Calculations on CsFeO2 [P41212] with DFT-r2SCAN yield a density ρ of 4.93 g cm⁻³ and an E_coh of 4.54 eV per atom. As measured, CoO (fcc, Fm-3m) has a density of 6.45 g/cm³. Calculations on monoclinic CoO [C2/m] with r2SCAN+U yield a density ρ of 6.41 g cm⁻³ and a decomposition energy (negative if stable) of 34 meV atom⁻¹. With rev-vdW-DF2, we obtain for tetragonal LuOCl [P4/nmm] a density ρ of 7.84 g cm⁻³ and a decomposition energy (negative if stable) of 54 meV atom⁻¹. Calculations on orthorhombic Rb2SrWO5 [Cmcm] with DFT-PBEsol yield a density ρ of 5.46 g cm⁻³. With DFT-r2SCAN, we obtain for tetragonal AgAlTe2 [P-4m2] a density ρ of 5.27 g cm⁻³, a decomposition energy (negative if stable) of 30 meV atom⁻¹ and an E_coh of 3.16 eV per atom. With DFT-r2SCAN, we obtain for orthorhombic Sr2CuO3 [Immm] a density ρ of 5.48 g cm⁻³ and an E_coh of 4.99 eV per atom. Calculations on tetragonal Cs2KNiF6 [I4/mmm] with r2SCAN+U yield a density ρ of 4.46 g cm⁻³ and a decomposition energy (negative if stable) of -26 meV atom⁻¹. With rev-vdW-DF2, we obtain for monoclinic DyI3 [C2/m] a density ρ of 5.36 g cm⁻³ and a decomposition energy (negative if stable) of -191 meV atom⁻¹. With r2SCAN+U, we obtain for monoclinic Cr2VO5 [C2/c] a density ρ of 4.87 g cm⁻³. With DFT-r2SCAN, we obtain for Rb2LuYO4 [Pmma] a density ρ of 6.23 g cm⁻³, a decomposition energy (negative if stable) of 2 meV atom⁻¹ and an E_coh of 5.61 eV per atom. With DFT-r2SCAN, we obtain for tetragonal U4BeSi3 [I4/mcm] a density ρ of 11.48 g cm⁻³, an E_coh of 5.21 eV per atom and an electronic DOS g(E_F) of 1.04 per eV per atom. With DFT-r2SCAN, we obtain for cubic Cu5Fe3O6Cl2 [I-43m] a density ρ of 5.26 g cm⁻³, a decomposition energy (negative if stable) of 107 meV atom⁻¹ and an E_coh of 4.30 eV per atom.